LDA predicts that Hf2TaSe4Te2 [C2/m] has a DOS within ~0.2 eV of EF of 0.395 states/eV per atom.
r2SCAN+rVV10 gives YbNi2Ge2 [I4/mmm] (uniaxial strain ∥ [001]: +1.5%) a DOS within ~0.2 eV of EF of 0.606 states/eV per atom, a strain energy per atom of 1.368 meV atom⁻¹ and an applied uniaxial stress (σ > 0 for tension) of 1.718 GPa.
HSE predicts that FeNi6Cu [P4/mmm] has a DOS within ~0.2 eV of EF of 0.191 states/eV per atom, a spin polarisation of the electronic states near the Fermi level of -9.79 % and a highest spin moment of any atom of 3.512 μ_B.
GGA-PBEsol gives FeCoNi2 [I4/mmm] a DOS within ~0.2 eV of EF of 0.661 states/eV per atom, an average Fermi velocity of 3.445 10⁵ m/s, a spin polarisation of the electronic states near the Fermi level of -54.41 % and a highest spin moment of any atom of 2.698 μ_B.
r2SCAN+D3(BJ) predicts that indium suboxide (In2O) [R-3m] has a DOS within ~0.2 eV of EF of 0.190 states/eV per atom.
GGA-PBEsol predicts that Ti4CrN4 [I4/m] (+1.2% (001) biaxial strain) has a DOS within ~0.2 eV of EF of 0.372 states/eV per atom, a spin polarisation of the electronic states near the Fermi level of -25.66 %, a highest spin moment of any atom of 0.581 μ_B, a strain energy per atom of 5.271 meV atom⁻¹ and an average in-plane stress (tensile positive) of 6.805 GPa.
rev-vdW-DF2 predicts that Ni2Se3 [R-3m] (with the lattice vectors of Pd2Se3) has a DOS within ~0.2 eV of EF of 0.627 states/eV per atom.
r²SCAN gives Fe4Pt5Ni [P4/mmm] (at 1.5 GPa) a DOS within ~0.2 eV of EF of 0.767 states/eV per atom, a spin polarisation of the electronic states near the Fermi level of -62.06 % and a highest spin moment of any atom of 3.248 μ_B.
r2SCAN+rVV10 gives MoRuSi [P-6m2] a DOS within ~0.2 eV of EF of 0.343 states/eV per atom and an average Fermi velocity of 5.621 10⁵ m/s.
HSE gives Ti2MoGe2Si4 [C222] a DOS within ~0.2 eV of EF of 0.210 states/eV per atom.
LDA gives Ti4TaC5 [I4/m] (at a pressure of 5 GPa) a DOS within ~0.2 eV of EF of 0.222 states/eV per atom.
SCAN gives 1T-niobium diselenide a DOS within ~0.2 eV of EF of 0.588 states/eV per atom and an average Fermi velocity of 4.650 10⁵ m/s.
GGA-PBEsol predicts that Nb2Cr3N5 [P-6m2] has a DOS within ~0.2 eV of EF of 0.670 states/eV per atom.
r²SCAN predicts that Y2VNiO6 [R-3] (remark: doubtful) has a DOS within ~0.2 eV of EF of 0.457 states/eV per atom, a spin polarisation of the electronic states near the Fermi level of -100 % and a highest spin moment of any atom of 1.597 μ_B.
r²SCAN predicts that ScPd2Ga4 [R-3m] (uniaxial strain ∥ [11-20]: -1%) has a DOS within ~0.2 eV of EF of 0.325 states/eV per atom, a strain energy per atom of 0.582 meV atom⁻¹ and an applied uniaxial stress (σ > 0 for tension) of -1.123 GPa.
BEEF-vdW predicts that Mg3Y2Co2 [Cmmm] (applied [100]–[010] shear of +3.6%) has a DOS within ~0.2 eV of EF of 0.754 states/eV per atom, a strain energy per atom of 2.855 meV atom⁻¹ and a τ of 1.165 GPa.